DFT results

Q: What does r²SCAN+U give for Na2Ni3O6 in Cm?
A: The maximum magnetic moment on an individual atom is 0.99 μ_B, the magnetization is 0.00 T and the energy advantage of parallel spin alignment over the best alternative arrangement is -8 meV per magnetic atom.

Task: estimate the r²SCAN+rVV10 result for CsAgF5 in #129.
Answer: maximum magnetic moment on an individual atom 0.14 μ_B, magnetization 0.00 T and energy advantage of parallel spin alignment over the best alternative arrangement -8 meV per magnetic atom

Task: estimate the r²SCAN result for EuSiF6 in #148 (remark: the magnetic order is undecided).
Answer: maximum magnetic moment on an individual atom 6.80 μ_B, magnetization 0.75 T and energy advantage of parallel spin alignment over the best alternative arrangement 0.0 meV per magnetic atom

Task: estimate the r²SCAN result for Ca5La2N10 in #12.
Answer: maximum magnetic moment on an individual atom 0.07 μ_B, magnetization 0.02 T, modulus of the electron spin polarization P(EF) 12 % and energy advantage of parallel spin alignment over the best alternative arrangement 1 meV per magnetic atom

Task: estimate the r²SCAN+U result for BiNiReO6 in #33.
Answer: maximum magnetic moment on an individual atom 1.67 μ_B, magnetization 0.00 T and energy advantage of parallel spin alignment over the best alternative arrangement -6 meV per magnetic atom

Q: What does r²SCAN+rVV10 give for K2CuFeCl6 in #4 (remark: the magnetic order is undecided)?
A: The maximum magnetic moment on an individual atom is 3.64 μ_B, the magnetization is 0.26 T and the modulus of the electron spin polarization P(EF) is 100 %.

Task: estimate the r²SCAN result for alpha″-Fe8N.
Answer: maximum magnetic moment on an individual atom 3.02 μ_B, magnetization 2.43 T, modulus of the electron spin polarization P(EF) 39 % and energy advantage of parallel spin alignment over the best alternative arrangement 152 meV per magnetic atom
Experiment gives it an ordered moment of 2.8 μB (α'', powder, for Fe, 298 K, average over Fe sites, approximate, neutron diffraction) and a saturation magnetisation of 2.3 T (α'', 4.2 K).

Task: estimate the r²SCAN result for PbEu2SnTe4 in #123.
Answer: maximum magnetic moment on an individual atom 6.89 μ_B, magnetization 0.00 T and energy advantage of parallel spin alignment over the best alternative arrangement -4 meV per magnetic atom

Task: estimate the r²SCAN result for YbTiGe in #129.
Answer: maximum magnetic moment on an individual atom 0.78 μ_B, magnetization 0.24 T, modulus of the electron spin polarization P(EF) 66 % and energy advantage of parallel spin alignment over the best alternative arrangement 9 meV per magnetic atom

Q: What does r²SCAN+rVV10 give for Mn5SbTe8 in P3m1?
A: The maximum magnetic moment on an individual atom is 4.37 μ_B, the magnetization is 0.00 T and the energy advantage of parallel spin alignment over the best alternative arrangement is -139 meV per magnetic atom.

Q: What does r²SCAN give for Fe4Pd in #166?
A: The maximum magnetic moment on an individual atom is 3.06 μ_B, the magnetization is 2.21 T, the modulus of the electron spin polarization P(EF) is 57 % and the energy advantage of parallel spin alignment over the best alternative arrangement is 88 meV per magnetic atom.

Task: estimate the r²SCAN result for NaCuVF6 in #7.
Answer: maximum magnetic moment on an individual atom 1.33 μ_B, magnetization 0.11 T and energy advantage of parallel spin alignment over the best alternative arrangement -74.9 meV per magnetic atom

Q: What does r²SCAN give for Ca3La3Cr2N7 in #146?
A: The maximum magnetic moment on an individual atom is 1.06 μ_B, the magnetization is 0.00 T and the energy advantage of parallel spin alignment over the best alternative arrangement is -31 meV per magnetic atom.

Task: estimate the r²SCAN result for EuNbO2N in #123.
Answer: maximum magnetic moment on an individual atom 6.69 μ_B, magnetization 0.00 T, modulus of the electron spin polarization P(EF) 0.0 % and energy advantage of parallel spin alignment over the best alternative arrangement -10 meV per magnetic atom

Task: estimate the r²SCAN+U result for Mg2Fe2O5 in #63.
Answer: maximum magnetic moment on an individual atom 3.92 μ_B, magnetization 0.00 T and energy advantage of parallel spin alignment over the best alternative arrangement -44 meV per magnetic atom

Q: What does r²SCAN+U give for VOF2 in I41?
A: The maximum magnetic moment on an individual atom is 0.79 μ_B, the magnetization is 0.18 T and the energy advantage of parallel spin alignment over the best alternative arrangement is 1 meV per magnetic atom.

Q: What does r²SCAN give for Hf4CoP in #125?
A: The maximum magnetic moment on an individual atom is 1.23 μ_B, the magnetization is 0.00 T, the modulus of the electron spin polarization P(EF) is 0.0 % and the energy advantage of parallel spin alignment over the best alternative arrangement is -100 meV per magnetic atom.

Q: What does r²SCAN+U+rVV10 give for MnPt3O6 in Cmmm?
A: The maximum magnetic moment on an individual atom is 4.28 μ_B, the magnetization is 0.00 T and the energy advantage of parallel spin alignment over the best alternative arrangement is -14 meV per magnetic atom.

Task: estimate the GGA-PBE result for Cr2WTe6 in #11.
Answer: maximum magnetic moment on an individual atom 2.56 μ_B, magnetization 0.00 T, modulus of the electron spin polarization P(EF) 0.0 % and energy advantage of parallel spin alignment over the best alternative arrangement -83 meV per magnetic atom

Task: estimate the r²SCAN+U result for Rb3FeF5 in P4/mmm.
Answer: maximum magnetic moment on an individual atom 3.45 μ_B, magnetization 0.00 T and energy advantage of parallel spin alignment over the best alternative arrangement -27 meV per magnetic atom

Q: What does r²SCAN give for TiCrBe2 in #123?
A: The maximum magnetic moment on an individual atom is 2.24 μ_B, the magnetization is 0.36 T, the modulus of the electron spin polarization P(EF) is 13 % and the energy advantage of parallel spin alignment over the best alternative arrangement is 2 meV per magnetic atom.

Task: estimate the r²SCAN+U result for CsNiO2 in #2 (remark: the magnetic order is undecided).
Answer: maximum magnetic moment on an individual atom 1.80 μ_B, magnetization 0.00 T and energy advantage of parallel spin alignment over the best alternative arrangement -10 meV per magnetic atom

Q: What does r²SCAN+U give for CsCo3O6 in #5?
A: The maximum magnetic moment on an individual atom is 1.05 μ_B, the magnetization is 0.00 T and the energy advantage of parallel spin alignment over the best alternative arrangement is -19 meV per magnetic atom.

Task: estimate the r²SCAN+U result for SrLa2Fe2O7 in #136.
Answer: maximum magnetic moment on an individual atom 3.84 μ_B, magnetization 0.00 T and energy advantage of parallel spin alignment over the best alternative arrangement -278 meV per magnetic atom